Calculated properties

crystal & case & theory & remark & energy barrier for the surface reaction from the adsorbed initial state [eV] \\
\hline
the reaction Ru(acac)3* → Ru(acac)2* + acac* on Ru(0001) precovered with 5.0 O per nm² & 1.59 nm² cell, acac: acetylacetonate & rev-vdW-DF2 & this method missed its lab check on clean surfaces' barriers; the barrier may be far too high, as the path may not begin at the reactant's lowest pose; DFT didn't follow the whole path & 1.03 \\
the reaction cyclo[CH(O)CH2CH2CHCHCH2CH2CH]* → cyclo[CCH(O)CH2CH2CHCHCH2CH2]* + H* on Rh(100) & - & RPBE//rev-vdW-DF2 & - & 0.12 \\
reaction Mo((CH3)3CN)2Cl2* → Mo(CH3C(CH2)(CH3)N)((CH3)3CN)Cl2* + H* on Mo(110) precovered with 2.3 (CH3)3CN per nm² & slab cell with a surface area of 1.75 nm² & optB88-vdW//rev-vdW-DF2 & the same calculation in rev-vdW-DF2 missed its lab check on clean surfaces' barriers; it may split as it lands & 0.75 \\
reaction Ir(cod)(Cp)* → Ir(cod)* + (Cp)* on Ir(111) precovered with 5.6 NH per nm² & 1.61 nm² cell, cod: 1,5-cyclooctadiene & RPBE//rev-vdW-DF2 & the layer has a lower arrangement that the search missed; the search may have missed a lower arrangement of the layer; the saddle is mainly another motion than the bond's breaking; the reactant is unbound in this method, so this means little & 2.59 \\